## D022 titanium trialuminide, geometry optimized at the r²SCAN level
HSE06 + Boltzmann transport with a constant mean free path results
remark: the same calculation in r2SCAN missed its lab check
apparent carrier density from the size of the mean Hall coefficient at 295 K: 2.77 ×10²² cm⁻³
Hall mobility at 295 K per nm of mean free path: 1.56 cm²/(V s)

## aluminum (Al) (space group Fm-3m, #225), relaxed [100] tensile loading at a fixed hydrostatic pressure of −2 GPa, stress and strain measured from equilibrium at that pressure
r²SCAN results
remark: not checked against measurements; in r2SCAN an instability sets in before the peak
ideal tensile strength (first peak of the true stress): 13.3 GPa
engineering tensile strain at the peak stress: 30 %

## Ni + Re system (two neutral atoms in free space), most stable electronic state found, E = 0 for the dissociated atoms
scalar-relativistic CCSD(T) results
remark: not checked against measurements
interaction energy (0.35 Å apart): 7472.6 eV
interaction energy (0.9 Å apart): 237.1 eV

## CH2CCH2 on Co(0001)
optB88-vdW//rev-vdW-DF2 results
remark: the same calculation in rev-vdW-DF2 missed its lab check on binding energies; the program warned about an electronic state
harmonic free energy of adsorption at 10 Pa (200 °C): -0.40 eV
harmonic free energy of adsorption at 10 Pa (300 °C): -0.14 eV
harmonic free energy of adsorption at 10 Pa (400 °C): 0.12 eV

## reaction C2H4* → 2 CH2* on Si/Ti-terminated C54-TiSi2(131) (axes a < b < c)
rev-vdW-DF2 results
remark: this method missed its lab check
activation barrier from the adsorbed reactant: 1.36 eV
energy of the transition state relative to the gas-phase reactant: 0.01 eV

## pristine CoSi2(111) terminated by a complete Si–Co–Si triple layer, surface Si atom (bonded to H, 3 Co and 3 Si; 0.1 Å below the adsorbate-free surface's top heavy atom) beside reacted SiH3(NEt2) (split into C4H12NSi (on Co and Si) and H (on Co and Si)), coverage 0.91 × 10¹⁴ cm⁻²
r2SCAN+rVV10 results
remark: other products may be lower
bond length Si-H: 1.71 Å
shortest bond length Si-Co: 2.19 Å
longest bond length Si-Co: 2.22 Å
shortest bond length Si-Si: 2.56 Å
longest bond length Si-Si: 2.61 Å

## amorphous In-Zn-O with In:Zn = 1:2, O atom (neighbours Zn at 1.91 Å (which has 4 O), In at 2.20 Å (5 O), In at 2.21 Å (6 O), In at 2.26 Å (4 O); 1.77 Å from the defect) at an O vacancy (charge +1; the missing O was bonded to 1 In and 3 Zn; nearest metals Zn at 1.7 Å, In at 1.8 Å, Zn at 2.2 Å, Zn at 2.7 Å and In at 3.2 Å)
r²SCAN results
remark: not checked against measurements; a learned potential made the glass; it may ionize in a larger cell; this form is never the stable one in HSE06
isotropic ¹⁷O hyperfine coupling: -94.0 MHz
principal ¹⁷O hyperfine value (smallest in size): -86.0 MHz
principal ¹⁷O hyperfine value (middle in size): -86.0 MHz
principal ¹⁷O hyperfine value (largest in size): -112 MHz

## a-MoO3 surface (4.1 OH nm⁻²) representing the native oxide of molybdenum, reaction [C4H9O3P]H* + HfCl4 → [C4H9O3P]HfCl3* + HCl at a full inhibitor layer of butylphosphonic acid (bound by BuPO3H2 + OH* → PC4H10O3* + H2O; 3.4 per nm²), less one molecule per cell,, 1.46 nm² supercell
rev-vdW-DF2//r2SCAN+rVV10 results
remark: not checked against measurements; a structure isn't fully relaxed; from a constrained structure, not a true saddle; one patch of a glass that a learned potential made; the reference layer relaxed to a lower form
transition-state energy (relative to the separated reactants): -0.59 eV
activation barrier (from the adsorbed state): 0.39 eV

## amorphous InGaZnO4 of low density (5.53 g/cm³), In atom (bonded to 5 O; 3.67 Å from the defect) at interstitial H (charge -1; as H on metal; nearest metals In at 1.9 Å, In at 2.0 Å, In at 3.6 Å, In at 3.7 Å and In at 3.7 Å)
r²SCAN results
remark: such values missed their lab check, which had only other elements; a learned potential made the glass; usually not the lowest form at this charge
quadrupole coupling C_Q of ¹¹⁵In: -138 MHz
field-gradient asymmetry η: 0.87

## hydroxylated monoclinic HfO2(-111), with 2.3 terminal OH and 2.3 bridging OH per nm², reaction O-H* + HfI4 → O-HfI3* + HI (first ligand exchange), 1.31 nm² cell
rev-vdW-DF2//r2SCAN+rVV10 results
remark: not checked against measurements; other bonds change too
adsorption energy before reaction (negative if bound): -2.35 eV

## O + Sr system (two neutral atoms in free space), most stable electronic state found, E = 0 for the dissociated atoms
scalar-relativistic LDA results
remark: not checked against measurements
interaction energy (0.45 Å apart): 862.5 eV
interaction energy (0.5 Å apart): 641.5 eV
interaction energy (0.6 Å apart): 372.6 eV
interaction energy (0.7 Å apart): 217.9 eV
interaction energy (0.8 Å apart): 125.2 eV
interaction energy (0.9 Å apart): 71.15 eV

## gaseous CoH(CO)2⁺, doublet, cation of: dicarbonylhydridocobalt
ωB97X-D3(BJ) results
zero-point energy: 0.625 eV
lowest harmonic wavenumber: 89 cm-1
highest harmonic wavenumber: 2337 cm-1

## CaAl2Ge2 (space group P-3m1, #164), geometry optimized at the r²SCAN level
r2SCAN+SOC results
remark: its Fermi surface is small, so slight doping could change this greatly
mean Fermi velocity: 3.73 ×10⁵ m/s

## CH3CH(CH2)NCH(ads) → CH3CH(CH)NCH(ads) + H(ads) on CoAl(110) with mixed Al/Co termination
RPBE//rev-vdW-DF2 results
activation barrier from the adsorbed reactant: 0.71 eV

## isolated slab with 8 metal-atom layers built from bulk P21/c Hf0.5Zr0.5O2 in the (111) orientation, hafnium planes alternating with zirconium planes, each surface having 4 oxygen atom(s) per 49 Å² cell replaced with 2 fluorine atoms apiece
r2SCAN+rVV10 results
remark: not checked against measurements
mean cation Bader charge in cation layer 1 (counted from the face with the higher vacuum level): 2.74 e
mean cation Bader charge in cation layer 2 (counted from the face with the higher vacuum level): 2.67 e
mean cation Bader charge in cation layer 3 (counted from the face with the higher vacuum level): 2.66 e
mean cation Bader charge in cation layer 4 (counted from the face with the higher vacuum level): 2.66 e
mean cation Bader charge in cation layer 5 (counted from the face with the higher vacuum level): 2.66 e
mean cation Bader charge in cation layer 6 (counted from the face with the higher vacuum level): 2.66 e

## Rh(C2H5)Cl2(ads) → Rh(C2H4)Cl2(ads) + H(ads) on RhAl(110) with mixed Al/Rh termination
optB88-vdW//rev-vdW-DF2 results
remark: the same calculation in rev-vdW-DF2 missed its lab check
activation barrier from the adsorbed reactant: 0.95 eV